r2SCAN predicts that NiCu7 intermetallic (space group Fm-3m) (remark: metallic, and in good metals electrons carry most of the heat) has an electronic contribution to the thermal conductivity at room temperature (Wiedemann–Franz law) of 260 W/(m·K), a bulk modulus divided by modulus of rigidity of 2.74, a compressional wave velocity of 5.25 km/s, a shear sound velocity of 2.60 km/s, an average sound velocity of 2.92 km/s, a Debye temp. of 388 K and a κL,min of 1.2 W/(m·K).
r²SCAN+rVV10 predicts that the cobalt niobium telluride CoNbTe5 (space group Cmcm) has a dNN(Co–Te) of 2.51 Å and a dNN(Nb–Te) of 2.79 Å.
r2SCAN predicts that AgAl2 intermetallic (space group P4/nmm) has an average Ag Bader charge of -0.43 e and an average Al Bader charge of 0.22 e.
r2SCAN predicts that La3Fe2Ru4 intermetallic (space group P-1) has a dNN(Fe–Ru) of 2.60 Å, a dNN(Fe–Fe) of 2.61 Å and a dNN(La–Ru) of 2.99 Å.
r2SCAN predicts that ZrPd2Ag intermetallic (space group Pmmn) has a magnitude of CQ(Pd) of 29.4 MHz, a highest nuclear quadrupole resonance frequency of palladium of 8.73 MHz, an EFG tensor eigenvalue Vzz for Ag of 10.5 ×10²¹ V/m² and an asymmetry parameter of the electric field gradient at Ag of 0.26.
HSE06 predicts that the manganese tin sulfide MnSn3S6 (space group P21/m) has a theoretical Eg of 1.21 eV.
r²SCAN+rVV10 shifted to the HSE06 gap gives C3H14N2O11S2U (space group P-1) a photon energy hν at the 1 per micron onset of direct absorption of 4.49 eV, a theoretical absorption threshold measured from the band-gap energy of 0.04 eV, a photon energy hν at the 10 per micron onset of direct absorption of 4.66 eV, a direct absorption coefficient at 589 nm of 0.00 per μm and an ideal solar cell efficiency for a 0.5 μm thick absorber with direct absorption only of 0.0 %.
r2SCAN predicts that CaMn6AlGe5 (space group Cm) has an EFG tensor eigenvalue Vzz for Ca of -0.93 ×10²¹ V/m², an asymmetry parameter of the electric field gradient at Ca of 0.23, a magnitude of CQ(Ca) of 0.916 MHz, a highest nuclear quadrupole resonance frequency of calcium of 0.195 MHz, an EFG tensor eigenvalue Vzz for Al of -1.99 ×10²¹ V/m² and an asymmetry parameter of the electric field gradient at Al of 0.17.
r2SCAN predicts that Ta2Fe3Al intermetallic (space group P63/mmc) has a volume-normalised absorption cross-section of a small spherical particle in water over 400–700 nm of 13 μm²/μm³ and a volume-normalised absorption cross-section of a small spherical particle in water over 700–1350 nm of 3.8 μm²/μm³.
r²SCAN+rVV10 predicts that Ba2CuSe2I2 (space group I4/mmm) has a dNN(Cu–Se) of 2.44 Å, a dNN(Ba–Se) of 3.30 Å and a dNN(Cu–I) of 3.45 Å.
r2SCAN gives the zirconium nickel antimonide Zr3NiSb7 (space group Pnma) an unscreened plasma frequency of 1.99 eV, an rms band velocity at the Fermi level of 3.48 ×10⁵ m/s, a resistivity–mean free path product (ρλ) of 47.9 ×10⁻¹⁶ Ω m², a min. plasma freq. of 0.79 eV, a plasma frequency along the direction where it is highest of 2.72 eV and a ρλ product along the best axis of 26.2 ×10⁻¹⁶ Ω m².
r2SCAN predicts that Sr2MgIn2 intermetallic (space group C2/m) has a wavelength of the reflectance dip of 460 nm and a reflectance at the dip minimum of 47 %.